Calculations on a surface Al atom (bonded to 4 O; 2.4 Å below the adsorbate-free surface's top heavy atom) beside reacted TiCl4 (split into Cl3Ti (on Al and O) and Cl (on Al)) on pristine surface of amorphous Al2O3 (surface coverage 0.90 nm⁻²) with r2SCAN ΔSCF on r2SCAN+rVV10 geometries (remark: its lab check passed, but had no case like this; one small patch, and a learned potential made the glass; its calibration, in a metal, may not carry over; other products may be lower) yield a BE(Al 2p3/2) relative to E_vac of the surface prior to adsorption (single-line experimental calibration) of 80.41 eV.